First-principles data

Crystal  Symmetry  Case  Functional  Remark  Average H2 desorption energy for complete release (RPA) [eV per molecule]
cubic K2SiH6  Fm-3m  reaction: emptying_H2  the RPA on a reaction (on r²SCAN's orbitals, with some energies from r²SCAN)  with the correction of another form of a product  0.63
ScIrH3  Cmcm, orthorhombic  reaction: emptying_H2  the RPA on a reaction (on r²SCAN's orbitals)  -  0.35